Simulation summary

r²SCAN+rVV10 run on monoclinic ordered Ga0.2Al0.8As0.4Sb0.6(010) surface (space group Cm), 6.3 Å thick layer (remark: doubtful: it includes the strain energy of another functional's geometry) finished: surface energy per unit area = 0.83 J/m^2
vdW-DF3-opt1 run on BiF2Cl (space group Cmcm), (001) surface, 10.8 Å film (remark: doubtful: it includes the strain energy of another functional's geometry) finished: surface energy per unit area = 0.45 J/m^2
DFT-HSE06 run on tetragonal BeAg2SnS4(100) surface (space group I-4), 14.1 Å thick layer finished: surface energy per unit area = 0.71 J/m^2
DFT-r2SCAN run on tetragonal LaRuFeSi2(100) surface (space group I-4m2), 8.2 Å thick layer (remark: doubtful) finished: surface energy per unit area = 1.77 J/m^2
DFT (LDA) run on TiBi2 (space group Fddd), (010) surface, 7.6 Å film finished: surface energy per unit area = 0.96 J/m^2
DFT (LDA) run on rhombohedral KLiTlSb(11-20) surface (space group R3m), 7.1 Å thick layer (remark: doubtful: it includes the strain energy of another functional's geometry) finished: surface energy per unit area = 0.45 J/m^2
SevenNet-0 (machine-learned potential) run on cubic neptunium antimonide (NpSb) (space group Fm-3m), (001)-oriented surface, 15.3 Å thick layer finished: surface energy per unit area = 0.65 J/m^2
DFT-PBEsol run on orthorhombic Sc6Ru5Sn(001) surface (space group Immm), 6.8 Å thick layer finished: surface energy per unit area = 2.24 J/m^2
DFT-r2SCAN run on monoclinic CoAu5In4(010) surface (space group Cm), 8.8 Å thick layer (remark: doubtful) finished: surface energy per unit area = 0.70 J/m^2
MS2 run on CoGa3 (space group P42/mnm), (100) surface, 15.5 Å film (remark: doubtful: it includes the strain energy of another functional's geometry) finished: surface energy per unit area = 1.86 J/m^2
DFT-PBEsol run on trigonal SrAu2Ga2Sn(11-20) surface (space group P-3m1), 9.0 Å thick layer finished: surface energy per unit area = 0.70 J/m^2
PET-OMat-S (machine-learned potential) run on monoclinic Co4Al5Si(010) surface (space group C2/m), 4.0 Å thick layer finished: surface energy per unit area = 1.76 J/m^2
BEEF-vdW run on orthorhombic CaPdBi(100) surface (space group Pnma), 14.8 Å thick layer (remark: doubtful: it includes the strain energy of another functional's geometry) finished: surface energy per unit area = 0.81 J/m^2
DFT-HSE06 run on BaVS3 (space group C2221), (110) surface, 17.2 Å film (remark: doubtful: it includes the strain energy of another functional's geometry) finished: surface energy per unit area = 0.08 J/m^2
vdW-DF3-opt2 run on orthorhombic Zr3GaN(110) surface (space group Cmcm), 12.9 Å thick layer (remark: doubtful: it includes the strain energy of another functional's geometry) finished: surface energy per unit area = 2.28 J/m^2
DFT-r2SCAN run on rhombohedral Ni3Si4(11-20) surface (space group R-3m), 9.0 Å thick layer finished: surface energy per unit area = 1.76 J/m^2